DFT results

2H β-gallium selenide, sheet, 3-layer-thick film | r2SCAN+D3(BJ) | energy of cleavage: 0.3 J/m^2